DFT results

intermetallic Zr$_{2}$AgIn [P4/mmm] by HSE06 → calculated band gap 0.00 eV
Sr$_{2}$Ge (distrontium germanide) [Fm$\bar{3}$m] by HSE06 → electron effective mass 0.52 electron masses